{"compound": "CaLa2TiO6", "space_group": "P21/c, No. 14", "system": "(010) face, O-terminated, with O and LaO beneath", "method": "r²SCAN", "γ_surf [J/m^2]": 0.99}
{"compound": "SrCa3Cu", "space_group": "P21/m, No. 11", "system": "(001) face, Sr-terminated, with Ca beneath", "method": "r²SCAN", "γ_surf [J/m^2]": 0.38}
{"compound": "Pt6Si5", "space_group": "P21/m, No. 11", "system": "(10-1) face, terminated by Pt (out of PtSi), with PtSi, Si (out of PtSi) and PtSi beneath", "method": "r²SCAN", "γ_surf [J/m^2]": 1.67}
{"compound": "CaCo2As2", "space_group": "I4/mmm, No. 139", "system": "(103) face, Co-terminated, with As beneath", "method": "r²SCAN", "γ_surf [J/m^2]": 0.80}
{"compound": "Ag2PbO2", "space_group": "C2/c", "system": "(31-2) surface, ending in half a plane of Ag over O", "method": "r²SCAN", "γ_surf [J/m^2]": 0.46}
{"compound": "Ba2MgB2S6", "space_group": "C2/m, No. 12", "system": "(100) face, S-terminated, with Ba beneath", "method": "r²SCAN", "γ_surf [J/m^2]": 0.47}
{"compound": "Na2Li2B2O5", "space_group": "Cmcm, No. 63", "system": "(110) face, terminated by half a layer of Na, with Na beneath", "method": "r²SCAN", "γ_surf [J/m^2]": 0.60}
{"compound": "HfTiN", "space_group": "Cmmm, No. 65", "system": "(010) face, Hf-terminated, with Ti2N2 beneath", "method": "r²SCAN", "γ_surf [J/m^2]": 2.80}
{"compound": "Sr7Ru4O19", "space_group": "C2/m, No. 12", "system": "(100) face, terminated by 2 O, with SrO beneath", "method": "r²SCAN", "γ_surf [J/m^2]": 0.60}
{"compound": "ScRhO3", "space_group": "P21/c, No. 14", "system": "(001) face, terminated by half a layer of O, with Sc, Sc, 2 O, 2 O, 4 Rh, 2 O, 2 O, Sc, Sc and 4 O beneath", "method": "r²SCAN", "γ_surf [J/m^2]": 2.08}
{"compound": "AgVTeO5", "space_group": "P21/c, No. 14", "system": "(001) face, terminated by half a layer of O, with Te, Ag, O, O, O, V, half a layer of O and 2 O beneath", "method": "r²SCAN", "γ_surf [J/m^2]": 0.51}
{"compound": "CuAl", "space_group": "C2/m", "system": "(001) surface, ending in Cu over Al", "method": "r²SCAN", "γ_surf [J/m^2]": 1.26}
{"compound": "BaSi", "space_group": "Cmcm", "system": "(110) surface, ending in Ba over Si", "method": "r²SCAN", "γ_surf [J/m^2]": 0.86}
{"compound": "Rb4CaBr6", "space_group": "R-3c, No. 167", "system": "(11-20) face, terminated by 2 Rb, with 2 Br beneath", "method": "r²SCAN+rVV10", "γ_surf [J/m^2]": 0.21}
{"compound": "Nb10Si6C", "space_group": "P-31m, No. 162", "system": "(0001) face, terminated by half a layer of Nb, with Nb3Si3 beneath", "method": "r²SCAN", "γ_surf [J/m^2]": 2.12}
{"compound": "MgMn3Ru3As4", "space_group": "P-6m2, No. 187", "system": "(11-20) face, As-terminated, with MnRu beneath", "method": "r²SCAN", "γ_surf [J/m^2]": 1.52}
{"compound": "MgCdSe2", "space_group": "R3m", "system": "(11-20) surface, ending in MgCdSe2 over MgCdSe2", "method": "r²SCAN+rVV10", "γ_surf [J/m^2]": 0.55}
{"compound": "In2VTe4", "space_group": "P-3m1, No. 164", "system": "(0001) face, Te-terminated, with In beneath", "method": "r²SCAN+rVV10", "γ_surf [J/m^2]": 0.13}
{"compound": "spinel CdSc2Se4", "system": "(111) face, terminated by half a layer of Sc, with Cd beneath", "method": "r²SCAN+rVV10", "γ_surf [J/m^2]": 0.81}
{"compound": "Ta5NbC6", "space_group": "C2/m, No. 12", "system": "(10-1) face, Ta5NbC6-terminated, with Ta5NbC6 beneath", "method": "r²SCAN", "γ_surf [J/m^2]": 1.69}
{"compound": "rutile-type PdF2", "space_group": "P42/mnm, No. 136", "system": "(102) face, F-terminated, with Pd beneath", "method": "r²SCAN", "γ_surf [J/m^2]": 0.81}
{"compound": "Co3Ni8", "space_group": "C2/m, No. 12", "system": "(010) face, Co3Ni8-terminated, with Co3Ni8 beneath", "method": "r²SCAN", "γ_surf [J/m^2]": 2.55}
{"compound": "Sc4Pt3Zn", "space_group": "R-3m, No. 166", "system": "(0001) face, terminated by half a layer of Zn, with Sc beneath", "method": "r²SCAN", "γ_surf [J/m^2]": 1.45}
{"compound": "Ti6SiN4", "space_group": "Cmcm", "system": "(010) surface, ending in 2 Ti over Si", "method": "r²SCAN", "γ_surf [J/m^2]": 2.65}
{"compound": "Ca3SiN3F", "space_group": "C2/c, No. 15", "system": "(001) face, CaF-terminated, with N beneath", "method": "r²SCAN", "remark": "The ionisation energy lies outside the usual range, so it may be wrong", "γ_surf [J/m^2]": 1.03}
{"compound": "PtB", "space_group": "R-3m", "system": "(0001) surface, ending in Pt over B", "method": "r²SCAN", "γ_surf [J/m^2]": 2.24}
{"compound": "Ni3Sb", "space_group": "Pmmn", "system": "(001) surface, ending in NiSb over 2 Ni", "method": "r²SCAN", "γ_surf [J/m^2]": 1.13}
{"compound": "Ag2W2O7", "space_group": "P-1, No. 2", "system": "(010) face, terminated by half a layer of O, with O beneath", "method": "r²SCAN", "γ_surf [J/m^2]": 0.30}
{"compound": "CsCl-type CoSi", "system": "(111) face, terminated by half a layer of Si, with Co beneath", "method": "r²SCAN", "γ_surf [J/m^2]": 1.52}
{"compound": "Sc3GaN", "space_group": "Pm-3m, No. 221", "system": "(111) face, terminated by half a layer of N, with Sc3Ga beneath", "method": "r²SCAN", "γ_surf [J/m^2]": 1.95}
{"compound": "Yb(H2PO2)3", "space_group": "C2/m, No. 12", "system": "(100) face, H-terminated, with 2 H, H and P beneath", "method": "r²SCAN+rVV10", "γ_surf [J/m^2]": 0.17}
{"compound": "Sr4Te3S", "space_group": "P2/c, No. 13", "system": "(10-1) face, Sr-terminated, with Sr2Te3S beneath", "method": "r²SCAN+rVV10", "γ_surf [J/m^2]": 0.44}